{"compound": "pristine Ru(0001)", "system": "reaction RuO4 → RuO3* + O* at a full inhibitor layer of methanesulfonic acid (bound by MeSO3H → CH3SO3* + ½ H2; 5.7 per nm²), less one molecule per cell,, A = 1.57 nm², P = 10 Pa", "method": "transition-state theory on rev-vdW-DF2//r²SCAN+rVV10", "remark": "not checked against measurements; from a constrained structure, not a true saddle; its electronic state is in doubt; the inhibitors move aside, over an unknown barrier; with estimated vibrations", "Arrhenius E_a of the reaction from the adsorbed state at 250 °C [eV]": 0.93, "log10 of the rate constant from the adsorbed state in s⁻¹ at 250 °C": 4.2, "log10(k_rev/s⁻¹) at 250 °C": 4.8, "log10 of the forward turnover frequency in s⁻¹ at 250 °C, neglecting the reverse reaction": 3.9}
{"compound": "non-crystalline Al2O3 with 7.2 surface OH groups per square nanometer", "system": "reaction O-H* + CoCp2 → O-Co(C5H5)* + CpH (CoCp2 = bis(cyclopentadienyl)cobalt), A = 1.11 nm², P = 10 Pa", "method": "transition-state theory on rev-vdW-DF2//r²SCAN+rVV10", "remark": "this method missed its lab check on sticking probabilities; a spin crossing wasn't calculated; one patch of a glass that a learned potential made; the slab has a lower form", "Arrhenius E_a of the reaction from the adsorbed state at 250 °C [eV]": 1.33, "log10 of the rate constant from the adsorbed state in s⁻¹ at 250 °C": -0.2, "log10(k_rev/s⁻¹) at 250 °C": 10.7, "log10 of the reaction probability at 250 °C": -14.1}
{"compound": "non-crystalline SiO2 with 4.1 surface OH groups per square nanometer", "system": "reaction O-H* + HfCpCl3 → O-Hf(C5H5)Cl2* + HCl (HfCpCl3 = trichloro(cyclopentadienyl)hafnium) at a full inhibitor layer of (dimethylamino)trimethylsilane (bound by SiMe3(NMe2) + H* → SiC3H9* + C2H7N; 2.8 per nm²), less one molecule per cell,, A = 1.45 nm², P = 10 Pa", "method": "transition-state theory on ωB97M-V//r²SCAN+rVV10", "remark": "not checked against measurements; one patch of a glass that a learned potential made; the slab has a lower form; with estimated vibrations", "Arrhenius E_a of the reaction from the adsorbed state at 250 °C [eV]": 0.67, "log10 of the rate constant from the adsorbed state in s⁻¹ at 250 °C": 5.5, "log10(k_rev/s⁻¹) at 250 °C": 9.6, "log10 of the reaction probability at 250 °C": -5.2}
{"compound": "pristine Cu(111)", "system": "reaction Hf(NMe2)4 → C8H23HfN4* + H* (by C-H scission; Hf(NMe2)4 = tetrakis(dimethylamido)hafnium) at a full inhibitor layer of pivalic acid (bound by tBuCOOH → C5H9O2* + ½ H2; 3.4 per nm²), A = 1.48 nm², P = 10 Pa", "method": "transition-state theory on optB88-vdW//r²SCAN+rVV10", "remark": "not checked against measurements; the inhibitors move aside, over an unknown barrier; with estimated vibrations", "Arrhenius E_a of the reaction from the adsorbed state at 250 °C [eV]": 1.72, "log10 of the rate constant from the adsorbed state in s⁻¹ at 250 °C": -6.7, "log10 of the reaction probability at 250 °C": -19.2}
{"compound": "bare Co(0001)", "system": "reaction Hf(NMe2)4 → C8H23HfN4* + H* (by C-H scission; Hf(NMe2)4 = tetrakis(dimethylamido)hafnium) at a full inhibitor layer of acetylacetone (enol) (bound by Hacac → C5H7O2* + ½ H2; 2.7 per nm²), less one molecule per cell,, 1.47 nm² cell, gas at 10 Pa", "method": "transition-state theory on rev-vdW-DF2//r²SCAN+rVV10", "remark": "not checked against measurements; with estimated vibrations", "Arrhenius E_a of the reaction from the adsorbed state at 250 °C [eV]": 0.14, "log10 of the rate constant from the adsorbed state in s⁻¹ at 250 °C": 11.7, "log10(k_rev/s⁻¹) at 250 °C": 7.3, "log10 of the reaction probability at 250 °C": -8.0}
{"compound": "bare W(110)", "system": "reaction MoCl5 → MoCl4* + Cl* at a full inhibitor layer of butylphosphonic acid (bound by BuPO3H2 → PC4H10O3* + ½ H2; 5.4 per nm²), 1.48 nm² cell, gas at 10 Pa", "method": "transition-state theory on rev-vdW-DF2//r²SCAN+rVV10", "remark": "not checked against measurements; an unconfirmed saddle; each molecule is taken to wait as the bound ion; the adsorbed precursor is ionized, so this holds only at about one per cell; with estimated vibrations", "Arrhenius E_a of the reaction from the adsorbed state at 400 °C [eV]": 1.24, "log10 of the rate constant from the adsorbed state in s⁻¹ at 400 °C": 2.1, "log10 of the forward turnover frequency in s⁻¹ at 400 °C, neglecting the reverse reaction": 1.0}
{"compound": "amorphous Si3N4 film surface with NH2 and NH site densities of 4.3 and 4.3 nm⁻², respectively", "system": "reaction N-H* + Ru(EtCp)2 → N-Ru(EtCp)* + EtCpH (Ru(EtCp)2 = bis(ethylcyclopentadienyl)ruthenium) at a full inhibitor layer of benzoic acid (bound by PhCOOH + NH2* → C7H5O2* + NH3; 4.3 per nm²), less one molecule per cell,, A = 1.16 nm², P = 10 Pa", "method": "transition-state theory on r²SCAN+rVV10", "remark": "not checked against measurements; from a constrained structure, not a true saddle; its edge-sharing tetrahedra may be unusually reactive; one patch of a glass that a learned potential made; the slab has a lower form; with estimated vibrations", "Arrhenius E_a of the reaction from the adsorbed state at 250 °C [eV]": 5.36, "log10 of the prefactor of the reaction from the adsorbed state in s⁻¹ at 250 °C": 12.9, "log10 of the rate constant from the adsorbed state in s⁻¹ at 250 °C": -38.7, "log10 of the reaction probability at 250 °C": -49.9}
{"compound": "model native oxide of W: a-WO3, 4.1 OH nm⁻²", "system": "reaction O-H* + Ru(EtCp)(NC4H4) → O-Ru(EtCp)* + pyrrole (Ru(EtCp)(NC4H4) = (ethylcyclopentadienyl)(pyrrolyl)ruthenium), A = 1.46 nm², P = 10 Pa", "method": "transition-state theory on optB88-vdW//r²SCAN+rVV10", "remark": "r2SCAN+rVV10 missed its lab check on sticking probabilities; one patch of a glass that a learned potential made", "Arrhenius E_a of the reaction from the adsorbed state at 250 °C [eV]": 0.42, "log10 of the rate constant from the adsorbed state in s⁻¹ at 250 °C": 9.1, "log10(k_rev/s⁻¹) at 250 °C": 10.9, "log10 of the reaction probability at 250 °C": 0.0}
{"compound": "non-crystalline HfO2 with 6.7 surface OH groups per square nanometer", "system": "reaction [C2H3O2]* + Hf(MeCp)2Me2 → Me* + [C2H3O2]Hf(MeCp)2Me* (Hf(MeCp)2Me2 = dimethylbis(methylcyclopentadienyl)hafnium) at a full inhibitor layer of acetic acid (bound by AcOH + OH* → C2H3O2* + H2O; 6.7 per nm²), A = 1.19 nm², P = 10 Pa", "method": "transition-state theory on r²SCAN+rVV10", "remark": "not checked against measurements; from a constrained structure, not a true saddle; one patch of a glass that a learned potential made; with estimated vibrations", "Arrhenius E_a of the reaction from the adsorbed state at 250 °C [eV]": 2.05, "log10 of the prefactor of the reaction from the adsorbed state in s⁻¹ at 250 °C": 11.3, "log10 of the rate constant from the adsorbed state in s⁻¹ at 250 °C": -8.4, "log10 of the forward turnover frequency in s⁻¹ at 250 °C, neglecting the reverse reaction": -15.7}
{"compound": "pristine Mo(110)", "system": "reaction Hf(NMe2)4 → C8H23HfN4* + H* (by C-H scission; Hf(NMe2)4 = tetrakis(dimethylamido)hafnium) at a full inhibitor layer of acetic acid (bound by AcOH → C2H3O* + O* + ½ H2; 3.9 per nm²), A = 1.54 nm², P = 10 Pa", "method": "transition-state theory on rev-vdW-DF2//r²SCAN+rVV10", "remark": "not checked against measurements; with estimated vibrations", "Arrhenius E_a of the reaction from the adsorbed state at 250 °C [eV]": 0.84, "log10 of the rate constant from the adsorbed state in s⁻¹ at 250 °C": 1.0, "log10 of the reaction probability at 250 °C": -11.8}
{"compound": "bare TiN(100)", "system": "reaction Mo(NMe2)4 → C8H23MoN4* + H* (by C-H scission, on the surface's metal atoms; Mo(NMe2)4 = tetrakis(dimethylamido)molybdenum) at a full inhibitor layer of acetylacetone (enol) (bound by Hacac → C5H7O2* + ½ H2; 3.4 per nm²), 1.78 nm² cell, gas at 10 Pa", "method": "transition-state theory on r²SCAN+rVV10", "remark": "not checked against measurements; from a constrained structure, not a true saddle; its electronic state is in doubt; with estimated vibrations", "Arrhenius E_a of the reaction from the adsorbed state at 250 °C [eV]": 3.49, "log10 of the prefactor of the reaction from the adsorbed state in s⁻¹ at 250 °C": 8.0, "log10 of the rate constant from the adsorbed state in s⁻¹ at 250 °C": -25.6, "log10 of the reaction probability at 250 °C": -40.0}
{"compound": "clean p(2×2)-reconstructed Si(100) surface with asymmetric dimers", "system": "reaction GeCl4 → GeCl3* + Cl*, A = 1.18 nm², P = 10 Pa", "method": "transition-state theory on optB88-vdW//r²SCAN+rVV10", "remark": "r2SCAN+rVV10 missed its lab check on sticking probabilities; a lower path may exist; a lower, reacted state exists", "Arrhenius E_a of the reaction from the adsorbed state at 250 °C [eV]": 0.10, "log10 of the rate constant from the adsorbed state in s⁻¹ at 250 °C": 11.3, "log10(k_rev/s⁻¹) at 250 °C": -14.2, "log10 of the reaction probability at 250 °C": -0.2}
{"compound": "Cu2O(100) model of the Cu native oxide, with 5.6 bridging OH sites per nm²", "system": "reaction [C5H7O2]* + Hf(NMe2)4 → NMe2* + [C5H7O2]Hf(NMe2)3* (Hf(NMe2)4 = tetrakis(dimethylamido)hafnium) at a full inhibitor layer of acetylacetone (enol) (bound by Hacac + OH* → C5H7O2* + H2O; 2.8 per nm²), A = 1.43 nm², P = 10 Pa", "method": "transition-state theory on r²SCAN+rVV10", "remark": "not checked against measurements; from a constrained structure, not a true saddle; with estimated vibrations", "Arrhenius E_a of the reaction from the adsorbed state at 250 °C [eV]": 1.91, "log10 of the prefactor of the reaction from the adsorbed state in s⁻¹ at 250 °C": 9.9, "log10 of the rate constant from the adsorbed state in s⁻¹ at 250 °C": -8.5, "log10 of the forward turnover frequency in s⁻¹ at 250 °C, neglecting the reverse reaction": -18.6}
{"compound": "AlN(0001) slab in which three of every four top aluminum atoms carry NH2 and the fourth carries NH3", "system": "reaction N-H* + Hf(NEtMe)4 → N-Hf(NEtMe)3* + HNEtMe (Hf(NEtMe)4 = tetrakis(ethylmethylamido)hafnium), A = 1.00 nm², P = 10 Pa", "method": "transition-state theory on rev-vdW-DF2//r²SCAN+rVV10", "remark": "this method missed its lab check on sticking probabilities; crowded by its periodic images; the polar slab has an unscreened field", "Arrhenius E_a of the reaction from the adsorbed state at 250 °C [eV]": 1.01, "log10 of the rate constant from the adsorbed state in s⁻¹ at 250 °C": 1.4, "log10 of the reaction probability at 250 °C": -11.0}
{"compound": "clean Si0.5Ge0.5(100)-p(2×2) with buckled dimers", "system": "reaction GeH4 → GeH3* + H*, A = 1.22 nm², P = 10 Pa", "method": "transition-state theory on r²SCAN+rVV10", "remark": "this method missed its lab check on sticking probabilities; a lower path may exist; one random arrangement of the alloy", "Arrhenius E_a of the reaction from the adsorbed state at 250 °C [eV]": 0.40, "log10 of the prefactor of the reaction from the adsorbed state in s⁻¹ at 250 °C": 12.3, "log10 of the rate constant from the adsorbed state in s⁻¹ at 250 °C": 8.4, "log10(k_rev/s⁻¹) at 250 °C": -4.0, "log10 of the forward turnover frequency in s⁻¹ at 250 °C, neglecting the reverse reaction": 1.9}